When CrNiSe2 (space group P-3m1) (at 7.5 gigapascals) is calculated with PBEsol, the volume change is -5.932 %.

When SnSi3O8 (space group R3m) (at 7.5 gigapascals) is calculated with LDA, the volume change is -5.253 %.

When W4VN5 (space group I4/m) (at 3 gigapascals) is calculated with PBEsol, the volume change is -0.851 %.

We ran PBE+D3(BJ) on SnSTe (space group P3m1) (at 6 gigapascals) and found that its volume change is -10.37 %.

We ran PBEsol on α-Ga2O3 (space group R-3c) (at 1.5 GPa) and found that its volume change is -0.662 %.

We ran PBEsol on V2O5 (space group I4/mmm) (at 8 gigapascals) and found that its volume change is -5.321 %.

When Ti6GaBSb (space group P-6) (at 16 gigapascals) is calculated with PBE, the volume change is -9.629 %.

When BN (space group P-6m2) (at 1 GPa) is calculated with rev-vdW-DF2, the volume change is -2.555 %.